Simulation summary

α-PbO2-type TiO2 with 1 La and 1 P both substituting for Ti per 8 formula units (lowest-energy configuration found, zero stress, space group P1) was studied in HSE06 on r²SCAN+rVV10 geometries (remark: not checked against measurements; the α-PbO2-type cell is probably only metastable; the α-PbO2-type cell is partly reconstructed; the α-PbO2-type cell's phonons weren't tested), where its computed band gap equals 4.5 eV.

w-GaN:Lu with Lu at 16.7% of cation sites (biaxially strained (-3%) (0001) film, single Ga40Lu8N48 SQS, coherent polarization reversal through the layered hexagonal phase) was studied in HSE06 on r²SCAN+rVV10 geometries, where its computed band gap (at the transition state) equals 2.5 eV.